{"compound": "a-In–Ga–Zn–O with cation ratio In:Ga:Zn = 2:3:1", "system": "O atom (bonded to 1 In and 2 Ga; 3.14 Å from the defect) at interstitial H (charge -1; as H on metal; nearest metals In at 1.9 Å, In at 2.0 Å, Ga at 3.0 Å, Ga at 3.2 Å and In at 3.4 Å)", "method": "HSE06 on r2SCAN geometries", "remark": "such values missed their lab check; a learned potential made the glass; the structure isn't a minimum in HSE06; usually not the lowest form at this charge", "quadrupole coupling C_Q of ¹⁷O [MHz]": 5.70}
{"compound": "a-In–Ga–Zn–O with cation ratio In:Ga:Zn = 1:4:1", "system": "O atom (bonded to 3 Ga; 3.16 Å from the defect) at interstitial H (charge -1; as H on metal; nearest metals Ga at 1.7 Å, Zn at 1.8 Å, Ga at 2.8 Å, Ga at 3.0 Å and Ga at 3.1 Å)", "method": "DFT (r2SCAN)", "remark": "such values missed their lab check; a learned potential made the glass; usually not the lowest form at this charge", "quadrupole coupling C_Q of ¹⁷O [MHz]": 5.64, "field-gradient asymmetry η": 0.14}
{"compound": "amorphous indium gallium oxide with an atomic In:Ga ratio of 1:2", "system": "O atom (bonded to 3 Ga; 2.44 Å from the defect) at an O vacancy with two H 3.5 and 4.1 Å away (charge 0; as two H on metals; the missing O was bonded to 1 In and 2 Ga; the metals nearest to the vacant site are Ga at 2.0 Å, In at 2.0 Å, Ga at 2.3 Å, In at 3.0 Å and In at 3.5 Å)", "method": "HSE06 on r2SCAN geometries", "remark": "such values missed their lab check; a learned potential made the glass", "quadrupole coupling C_Q of ¹⁷O [MHz]": 4.09}
{"compound": "amorphous Ga-Zn oxide (Ga:Zn = 2:1)", "system": "O atom (bonded to 2 Ga and 2 Zn; 3.16 Å from the defect) at an O vacancy holding one H (charge +1; as H on metal; the missing O was bonded to 3 Ga; nearest metals Ga at 1.7 Å, Ga at 2.1 Å, Ga at 3.0 Å, Ga at 3.0 Å and Zn at 3.1 Å)", "method": "LAK on r2SCAN geometries", "remark": "such values missed their lab check; a learned potential made the glass", "quadrupole coupling C_Q of ¹⁷O [MHz]": 3.01}
{"compound": "amorphous indium gallium oxide with an atomic In:Ga ratio of 1:5", "system": "O atom (bonded to 3 Ga at 1.82 to 1.92 Å), melt-quench model no. 6, without defects", "method": "DFT (r2SCAN)", "remark": "such values missed their lab check; a learned potential made the glass", "quadrupole coupling C_Q of ¹⁷O [MHz]": 4.06, "field-gradient asymmetry η": 0.38}
{"compound": "amorphous In-Ga oxide (In:Ga = 3:1)", "system": "O atom (bonded to 3 In and 1 Ga at 1.88 to 2.29 Å), defect-free, quenched sample 5", "method": "HSE06 on r2SCAN geometries", "remark": "such values missed their lab check; a learned potential made the glass", "quadrupole coupling C_Q of ¹⁷O [MHz]": 1.82}
{"compound": "amorphous indium zinc oxide with an atomic In:Zn ratio of 1:5", "system": "O atom (neighbours Zn at 1.99 Å (which has 4 O), Zn at 2.02 Å (4 O), Zn at 2.02 Å (4 O), In at 2.21 Å (5 O); 2.44 Å from the defect) at an O vacancy (charge +2; the missing O was bonded to 2 In and 2 Zn; nearest metals Zn at 2.0 Å, In at 2.4 Å, Zn at 2.6 Å, In at 2.9 Å and Zn at 3.3 Å)", "method": "LAK on r2SCAN geometries", "remark": "such values missed their lab check; a learned potential made the glass; the sign means little, as η is near 1", "quadrupole coupling C_Q of ¹⁷O [MHz]": -3.38, "field-gradient asymmetry η": 0.98}
{"compound": "amorphous In-Ga oxide (In:Ga = 2:1)", "system": "O atom (bonded to 2 In and 1 Ga; 3.45 Å from the defect) at interstitial H (charge +1; as a hydroxyl; nearest metals Ga at 2.3 Å, In at 2.4 Å, Ga at 2.6 Å, In at 3.0 Å and In at 3.4 Å)", "method": "HSE06 on r2SCAN geometries", "remark": "such values missed their lab check; a learned potential made the glass", "quadrupole coupling C_Q of ¹⁷O [MHz]": 5.09}
{"compound": "a-In–Ga–Zn–O with cation ratio In:Ga:Zn = 3:2:1", "system": "O atom (bonded to 2 In and 2 Ga; 3.11 Å from the defect) at an O vacancy (charge +2; the missing O was bonded to 1 In, 2 Ga and 1 Zn; nearest metals Zn at 2.4 Å, Ga at 2.5 Å, In at 2.8 Å, Ga at 2.9 Å and Ga at 3.5 Å)", "method": "LAK on r2SCAN geometries", "remark": "such values missed their lab check; a learned potential made the glass", "quadrupole coupling C_Q of ¹⁷O [MHz]": 2.87}
{"compound": "amorphous indium zinc oxide with an atomic In:Zn ratio of 1:2", "system": "O atom (bonded to 1 In and 3 Zn; 3.24 Å from the defect) at interstitial H (charge -1; as a hydroxyl; nearest metals In at 2.5 Å, In at 2.6 Å, In at 2.8 Å, In at 2.9 Å and In at 3.3 Å)", "method": "HSE06 on r2SCAN geometries", "remark": "such values missed their lab check; a learned potential made the glass; metals trap two of the electrons, and in HSE06 such forms are almost never as stable as charge +1; includes a lasting rearrangement of the glass", "quadrupole coupling C_Q of ¹⁷O [MHz]": -3.14}
{"compound": "amorphous gallium zinc oxide with an atomic Ga:Zn ratio of 1:1", "system": "O atom (bonded to 1 Ga and 2 Zn; 3.08 Å from the defect) at an O vacancy (charge 0; the missing O was bonded to 1 Ga and 3 Zn; nearest metals Zn at 1.6 Å, Ga at 1.6 Å, Zn at 1.8 Å, Ga at 3.0 Å and Zn at 3.0 Å)", "method": "LAK on r2SCAN geometries", "remark": "such values missed their lab check; a learned potential made the glass", "quadrupole coupling C_Q of ¹⁷O [MHz]": -5.63}
{"compound": "amorphous Ga-Zn oxide (Ga:Zn = 1:5)", "system": "O atom (bonded to 1 Ga and 3 Zn; 2.92 Å from the defect) at an O vacancy (charge 0; the missing O was bonded to 1 Ga and 3 Zn; nearest metals Zn at 1.4 Å, Zn at 1.8 Å, Zn at 1.9 Å, Ga at 3.0 Å and Zn at 3.4 Å)", "method": "DFT (r2SCAN)", "remark": "such values missed their lab check; a learned potential made the glass; includes a lasting rearrangement of the glass", "quadrupole coupling C_Q of ¹⁷O [MHz]": -4.32, "field-gradient asymmetry η": 0.46}
{"compound": "amorphous In-Zn oxide (In:Zn = 5:1)", "system": "O atom (bonded to 4 In at 2.12 to 2.62 Å), defect-free, quenched sample 3", "method": "DFT (r2SCAN)", "remark": "such values missed their lab check; a learned potential made the glass", "quadrupole coupling C_Q of ¹⁷O [MHz]": 3.73, "field-gradient asymmetry η": 0.29}
{"compound": "amorphous Ga-Zn oxide (Ga:Zn = 5:1)", "system": "O atom (bonded to 3 Ga; 2.83 Å from the defect) at an O vacancy holding one H (charge +1; as H on metal; the missing O was bonded to 3 Ga; nearest metals Ga at 1.8 Å, Ga at 2.3 Å, Ga at 3.1 Å, Zn at 3.1 Å and Ga at 3.5 Å)", "method": "LAK on r2SCAN geometries", "remark": "such values missed their lab check; a learned potential made the glass", "quadrupole coupling C_Q of ¹⁷O [MHz]": 5.48}
{"compound": "non-crystalline InGaZnO4 formed by cooling at 3 kelvin per picosecond", "system": "O atom (neighbours Ga at 1.82 Å (which has 4 O), Zn at 1.92 Å (4 O), In at 2.10 Å (4 O); 2.59 Å from the defect) at an O vacancy with one H 2.1 Å away (charge -1; as H on metal; the missing O was bonded to 2 In, 1 Ga and 1 Zn; the metals nearest to the vacant site are In at 1.3 Å, In at 2.1 Å, Ga at 2.3 Å, Zn at 2.7 Å and Ga at 3.4 Å)", "method": "LAK on r2SCAN geometries", "remark": "such values missed their lab check; a learned potential made the glass; metals trap two of the electrons, and in HSE06 such forms are almost never as stable as charge +1", "quadrupole coupling C_Q of ¹⁷O [MHz]": 4.44, "field-gradient asymmetry η": 0.57}
{"compound": "amorphous indium zinc oxide with an atomic In:Zn ratio of 2:1", "system": "O atom (bonded to 4 In; 3.56 Å from the defect) at an O vacancy holding two H (charge 0; as two H on metals; the missing O was bonded to 4 In; nearest metals In at 2.1 Å, In at 2.3 Å, In at 2.4 Å, In at 2.8 Å and Zn at 3.7 Å)", "method": "LAK on r2SCAN geometries", "remark": "such values missed their lab check; a learned potential made the glass", "quadrupole coupling C_Q of ¹⁷O [MHz]": 2.51}